Computed values

* Ni₂GeO₄ in Fd3̄m, #227: DFT-PBEsol lattice constant a 8.204 Å, density 6.112 g/cm³, mean distance to the nearest neighbour 1.867 Å, mean distance from Ge to its 4 nearest neighbours 1.798 Å; vs experimental value: a = 8.221 Å (spinel)
* MnTe in Cmcm, #63, substitutional iodine on the tellurium site, 1/16 substitution: DFT-r2SCAN density of states within about 0.4 eV of the Fermi level 0.263 states/eV per atom, net spin moment of the cell 0.000 μB, largest spin moment on one atom 4.162 μB